First-principles data

Q: What does ωB97M-V//ωB97X-D3(BJ) give for formation of the F⁺ fragment ion from gaseous BF2Cl⁺ by neutral loss of BFCl (remark: not checked against measurements)?
A: The dissociation energy at 0 K is 12.25 eV.

Task: estimate the ωB97M-V//ωB97X-D3(BJ) result for gaseous Ta(CF3)F4 (name: tetrafluoro(trifluoromethyl)tantalum).
Answer: F 2p share of the orbital emptied by vertical ionization 47 %, C 2p share of the orbital emptied by vertical ionization 21 %, Ta 5d share of the orbital emptied by vertical ionization 13 %, C 2s share of the orbital emptied by vertical ionization 11 %, share of the orbital emptied by vertical ionization that lies outside the free atoms' occupied shells 5 % and root-mean-square radius of the orbital emptied by vertical ionization 1.6 Å

Task: estimate the r²SCAN result for an H atom (neighbours Zn at 1.61 Å (which has 3 O), Zn at 1.68 Å (3 O); nearest O at 2.61 and 2.89 Å) at an O vacancy holding one H (charge 0; as H on metal; the missing O was bonded to 1 Ga and 3 Zn; nearest metals Ga at 2.0 Å, Zn at 2.0 Å, Zn at 2.3 Å, Zn at 2.6 Å and Ga at 3.5 Å) in amorphous Ga-Zn oxide (Ga:Zn = 1:2) (remark: a learned potential made the glass; this form is never the stable one in HSE06).
Answer: net s spin on the atom (in its PAW sphere) 0.006 electrons

Task: estimate the binary-encounter-Bethe (BEB) theory on Hartree-Fock orbitals with an ωB97M-V threshold result for gaseous SiF2(OSiH3) (name: difluoro(siloxo)silicon) (remark: not checked against measurements).
Answer: total electron-impact ionization cross section at 10 eV 0.0396 Å², total electron-impact ionization cross section at 12 eV 0.195 Å², total electron-impact ionization cross section at 15 eV 0.686 Å², total electron-impact ionization cross section at 20 eV 2.11 Å², total electron-impact ionization cross section at 30 eV 5.11 Å² and total electron-impact ionization cross section at 50 eV 7.88 Å²

Q: What does LAK on r²SCAN geometries give for a Ga atom (neighbours O at 1.84, 1.85, 1.88 and 1.89 Å; nearest metal Ga at 3.14 Å; 4.55 Å from the defect) at an O vacancy (charge +1; the missing O was bonded to 1 In and 1 Ga; nearest metals Ga at 1.9 Å, In at 1.9 Å, Ga at 2.7 Å, Zn at 3.0 Å and Ga at 3.6 Å) in amorphous In-Ga-Zn oxide (In:Ga:Zn = 1:4:1) (remark: a learned potential made the glass; this form is never the stable one in HSE06)?
A: The net s spin on the atom (in its PAW sphere) is 0.002 electrons, the net p spin on the atom (in its PAW sphere) is 0.002 electrons and the net d spin on the atom (in its PAW sphere) is 0.001 electrons.

Task: estimate the HSE result for C_i near the SiO2/4H-SiC interface on the polar c-plane faces (3.3 Å into the amorphous SiO2 from interface 1, the Si face, (0001), of 4H-SiC against SiO2, bonded to 1 O + 1 Si at charge +2, bonded to 1 O + 2 Si at charge -2) (remark: one site in one model; includes a wider rearrangement of the stack; this method missed its lab check; includes rebonding).
Answer: vertical level above valence band of 4H-SiC (charge +2 to +1) 2.75 eV, relaxation energy after the vertical transition (charge +2 to +1) 2.46 eV and mass-weighted displacement ΔQ between the charge states (+2/+1) 18.1 amu^½ Å

Q: What does GGA-PBEsol give for wurtzite AlN with B on 4.17% of the cation sites ((0001) film at -1% biaxial strain, one quasi-random Al46B2N48 cell) (remark: the same calculation in HSE06 missed its lab check)?
A: The theoretical band gap (counting any defect levels) is 4.34 eV.

Task: estimate the r²SCAN+rVV10 result for AlEt3 adsorbed on bare Ti(0001) (coverage 0.84 per nm², intact) (remark: this method missed its lab check; the slab's magnetism is unchecked; the slab's magnetism is probably much exaggerated; counts from the monomer, though the vapour can be largely dimers; at best metastable, as a reacted form is lower in r2SCAN+rVV10).
Answer: adsorption energy (negative if bound) -2.38 eV

Q: What does DD-RSH-CAM give for the C_As defect in CuAu-I Ga0.5Al0.5As (alloy with an ordered atomic arrangement)?
A: The distance from the C atom to its nearest neighbour, Al (charge -1) is 2.01 Å and the displacement of the C atom from the lattice site (charge -1) is 0.04 Å.

Q: What does LDA give for anatase-phase TiO2 in which 1 La and 1 Ta replace Ti atoms in a cell of 8 formula units (energetically preferred among sampled configurations, mechanically free, P1 structure, axes a ≤ b of the anatase parent cell) (remark: the same calculation in PBEsol on the r2SCAN+rVV10 structure missed its lab check)?
A: The optical permittivity along a is 6.16, the optical permittivity along b is 6.06 and the optical permittivity along c is 5.59.

Q: What does optB88-vdW//r²SCAN+rVV10 give for the reaction MoO2Cl2 → MoO2Cl* + Cl* at a full inhibitor layer of butylamine (bound by BuNH2 → C4H10N* + ½ H2; 5.9 per nm²), less one molecule per cell, on Mo (110), bare (1.54 nm² supercell) (remark: not checked against measurements; from a constrained structure, not a true saddle; the inhibitors move aside, over an unknown barrier; the top may be a constrained point on the way into the layer)?
A: The transition-state energy (relative to the separated reactants) is 0.30 eV.

Task: estimate the rev-vdW-DF2 result for one I atom replacing one Si atom 4.5 Å under the Si-terminated (111) face of CoSi2 (remark: this method missed its lab check on pure metals; the thin clean slab is slightly more stable with its upper planes slid).
Answer: substitution energy (I taken from gaseous HI minus ½ H2, Si returned to solid Si) 3.29 eV and segregation energy (from the like site 6.1 Å deep, negative if this site is favored) -0.01 eV

Q: What does r²SCAN give for a Ga atom (neighbours O at 1.82, 1.86, 1.87 and 1.95 Å; nearest metal Ga at 2.98 Å; 4.5 Å from the defect) at an O vacancy holding one H (charge 0; as H on metal; the missing O was bonded to 3 Ga; nearest metals Ga at 1.5 Å, Ga at 1.8 Å, Ga at 2.1 Å, Ga at 3.2 Å and Ga at 3.7 Å) in amorphous GaZnO_x (Ga/Zn = 5/1) (remark: a learned potential made the glass; this form is never the stable one in HSE06)?
A: The net s spin on the atom (in its PAW sphere) is 0.003 electrons, the net p spin on the atom (in its PAW sphere) is 0.003 electrons and the net d spin on the atom (in its PAW sphere) is 0.001 electrons.

Task: estimate the harmonic transition-state theory on r²SCAN+rVV10//rev-vdW-DF2 result for the reaction SiH3CH3* → CH3* + SiH3* on Si-terminated IrSi(011) (axes b < a < c) (remark: the same calculation in rev-vdW-DF2 missed its lab check on barriers; it probably has a faster way to split; further bonds break past the saddle).
Answer: log10 of the forward rate constant in s⁻¹ (200 °C) -3.4, log10 of the forward rate constant in s⁻¹ (300 °C) -0.7, log10 of the forward rate constant in s⁻¹ (400 °C) 1.2, log10 of the backward rate constant in s⁻¹ (300 °C, per site at unit coverages) -15.4 and log10 of the reaction probability per collision from the gas (300 °C) -11.9

Q: What does B3LYP-D4/C-PCM with no outer waters give for [Zr(HPO4)(H2PO4)(OH)(H2O)4] (solvent: water) (pentagonal bipyramidal, singlet, ligand bound by 2 phosphoryl O, protonated at phosphoryl O ×3; ligand, in any protonation state: phosphate)?
A: The shortest bond length from Zr to the ligand's phosphoryl O is 2.078 Å, the longest bond length from Zr to the ligand's phosphoryl O is 2.120 Å, the bond length from Zr to hydroxide is 1.952 Å, the shortest bond length from Zr to water is 2.276 Å and the longest bond length from Zr to water is 2.334 Å.

Q: What does r²SCAN+rVV10 give for an M-phase (P21/c) HfO2 (100) film with 6 layers of metal ions and vacuum on both sides (zero adsorbate coverage) (remark: not checked against measurements)?
A: The mean bond length of O bound to 2 cations (at the surface) is 1.97 Å, the mean Bader charge of O bound to 2 cations (at the surface) is -1.22 e, the mean bond length of O bound to 4 cations (at the surface) is 2.23 Å and the mean Bader charge of O bound to 4 cations (at the surface) is -1.38 e.

Q: What does PBEsol (partly with r²SCAN force constants) + T-matrix and Boltzmann transport give for Sc on Ga's site in wurtzite GaN (space group P63mc) (neutral, 1e20 defects/cm³, averaged over directions) (remark: the same calculation in r2SCAN missed its lab check; from a small supercell, whose images affect the defect strongly)?
A: The lattice thermal conductivity at 200 K is 248 W/(m K), the lattice thermal conductivity at 400 K is 124 W/(m K) and the lattice thermal conductivity at 600 K is 82.5 W/(m K).

Task: estimate the harmonic transition-state theory on optB88-vdW//rev-vdW-DF2 result for the loss of one N(CH3)2 ligand from Al(N(CH3)2)2Cl* to form Al(N(CH3)2)Cl* and N(CH3)2* on aluminum-terminated RuAl(100) (remark: the same calculation in rev-vdW-DF2 missed its lab check on barriers).
Answer: log10 of the forward rate constant in s⁻¹ (200 °C) 3.5, log10 of the forward rate constant in s⁻¹ (300 °C) 5.3, log10 of the forward rate constant in s⁻¹ (400 °C) 6.5, log10 of the backward rate constant in s⁻¹ (300 °C, per site at unit coverages) 11.6 and log10 of the reaction probability per collision from the gas (300 °C) 0.0

Q: What does r²SCAN+rVV10 give for the 180° domain wall on (11-20) in wurtzite AgI (the armchair inversion boundary, at -3% biaxial strain across the polar axis) (remark: not checked against measurements; small changes of the gap are unreliable)?
A: The theoretical band gap (of a single domain, on the supercell's k-mesh) is 1.72 eV, the theoretical band gap (with the walls, on the supercell's k-mesh) is 1.69 eV, the valence band edge relative to a single domain's is -0.04 eV and the conduction band edge relative to a single domain's is -0.07 eV.

Q: What does r²SCAN give for an In atom (bonded to 5 O; 2.36 Å from the defect) at an O vacancy (charge +2; the missing O was bonded to 1 In and 2 Zn; nearest metals Zn at 2.2 Å, In at 2.4 Å, Zn at 3.0 Å, Ga at 3.1 Å and Ga at 3.2 Å) in low-density a-InGaZnO4 model with ρ = 5.24 g·cm⁻³ (remark: such values missed their lab check, which had only other elements; a learned potential made the glass)?
A: The quadrupole coupling C_Q of ¹¹⁵In is -311 MHz and the field-gradient asymmetry η is 0.18.

Task: estimate the a mean-field microkinetic model on rev-vdW-DF2 (worse than guessing on published processes) result for ruthenium thermal ALD on the Ru(0001) surface by alternating RuCl4 and SiH4 pulses (doses: 10 Pa for 2 s then 100 Pa for 10 s, with 5 s purges) (remark: this model missed its lab check; some by-products' volatility is assumed; rests on which adsorbates are assumed to crowd each other; the film may be impure; by-products leave only because the model's crowding weakens their binding).
Answer: lowest temperature of the ALD window (scanned from 50 to 400 °C) 225 °C and highest temperature of the ALD window (scanned from 50 to 400 °C) 325 °C

Q: What does PBE0-D3(BJ)/SMD//B3LYP-D4 with no outer waters give for the aqueous equilibrium [Ce(H2O)9]⁴⁺ + NH3 ⇌ [Ce(NH3)(H2O)8]⁴⁺ + H2O (remark: the same calculation in ωB97M-V/SMD missed its lab check; the method's mean absolute error on like measurements is 8.8 log units)?
A: The log10 of the binding constant at 25 °C is 3.7.

Task: estimate the HSE06 on r²SCAN geometries result for a Ga atom (bonded to 4 O at 1.80 to 1.89 Å) in amorphous multicomponent oxide with In, Ga and Zn cations in a mole ratio of 1:3:2 (sample 3, generated by quenching, no defect introduced) (remark: such values missed their lab check; a learned potential made the glass).
Answer: quadrupole coupling C_Q of ⁷¹Ga 22.9 MHz

Task: estimate the rev-vdW-DF2 result for CH3CH2CH2CH2(ads) on hex. MoSi2(10-11) (Si-term.) (remark: this method missed its lab check).
Answer: formation energy (against CH4(g) and H2(g)) 1.70 eV

Task: estimate the optB88-vdW//r²SCAN+rVV10 result for the reaction [C6H6N]* + MoO2Cl2 → Cl* + [C6H6N]MoO2Cl at a full inhibitor layer of aniline (bound by aniline → C6H6N* + ½ H2; 4.5 per nm²) on bare TiN(100) surface (1.78 nm² supercell) (remark: not checked against measurements).
Answer: reaction energy (from the separated reactants to the separated products) 0.09 eV

Task: estimate the HSE06 on r²SCAN geometries result for an H atom (neighbours Ga at 1.63 Å (which has 3 O), In at 2.03 Å (5 O); nearest O at 2.67 and 2.78 Å) at an O vacancy holding one H (charge +1; as H on metal; the missing O was bonded to 3 In and 1 Ga; nearest metals Ga at 1.7 Å, In at 2.2 Å, In at 2.5 Å, Ga at 3.3 Å and In at 3.4 Å) in amorphous InGaO_x (In/Ga = 3/1) (remark: such values missed their lab check, which had only other elements; a learned potential made the glass).
Answer: quadrupole coupling C_Q of ²H 0.070 MHz and field-gradient asymmetry η 0.32

Q: What does RPBE//rev-vdW-DF2 give for atomic H adsorbed on Rh(111) precovered with 4.0 I per nm² (1.01 nm² cell) (remark: the same calculation in rev-vdW-DF2 missed its lab check on clean surfaces)?
A: The formation energy (against H2(g)) is -0.22 eV and the change in adsorption energy from the clean surface (positive if weaker) is 0.15 eV.

Task: estimate the r²SCAN+rVV10 result for the reaction Sn(Me2amd)* + 3 F* → Sn vacancy + SnF3(Me2amd)(g) (Me2amd = N,N'-dimethylacetamidinate) at a top Sn atom (originally bonded to 6 F) on (001)-oriented SnF4 surface (1.65 nm² surface cell) (remark: not checked against measurements).
Answer: desorption energy of the etch product 4.69 eV

Task: estimate the r²SCAN+rVV10 on rescaled rev-vdW-DF2 geometries result for Al in place of one Rh atom 4.3 Å below the Al/Rh-terminated RhAl(110) surface (remark: the same calculation in rev-vdW-DF2 missed its lab check on pure metals; run without spin, though it may be magnetic).
Answer: substitution energy (Al taken from solid Al, Rh returned to solid Rh) 2.76 eV

Task: estimate the transition-state theory on r²SCAN+rVV10 result for the reaction HfI4 → HfI3* + I* on hydroxylated m-ZrO2(-111) slab carrying 4.5 bridging OH per nm² (1.33 nm² supercell, gas pressure 10 Pa) (remark: this method missed its lab check on sticking probabilities).
Answer: log10 of the reverse rate constant in s⁻¹ (250 °C) 7.5

Q: What does r²SCAN+rVV10 give for a T-phase (P4mm) BaTiO3 (001) layer between two grounded Rh (001) contacts (16 cation planes thick, ending in TiO2 below and BaO above, fcc Rh strained to fit the film, abrupt single-domain model, polarized toward the top interface, planes counted from the interface that the polarization points away from) (remark: not checked against measurements)?
A: The out-of-plane polar cation-anion offset in cation plane 7 is 0.15 Å, the out-of-plane polar cation-anion offset in cation plane 8 is 0.14 Å, the out-of-plane polar cation-anion offset in cation plane 9 is 0.15 Å, the out-of-plane polar cation-anion offset in cation plane 10 is 0.14 Å, the out-of-plane polar cation-anion offset in cation plane 11 is 0.15 Å and the out-of-plane polar cation-anion offset in cation plane 12 is 0.14 Å.

Q: What does HSE give for Al on Sn's site in rutile SnO2 (space group P42/mnm) (charge +1, spin 1, about C1 symmetry, nucleus: Sn with 6 O at 2.06 to 2.08 Å, 4.67 Å from the atom with the most spin) (remark: the isotropic part lacks core polarization)?
A: The isotropic ¹¹⁹Sn hyperfine coupling a is 11.7 MHz and the axial ¹¹⁹Sn hyperfine coupling b (A∥ = a + 2b) is -0.65 MHz.